{"compound": "Ga2 S3 Sb2 Se1 Te2", "system": "2D form", "method": "GLLB-SC", "hole effective mass (harmonic mean over directions) [m0]": 0.269}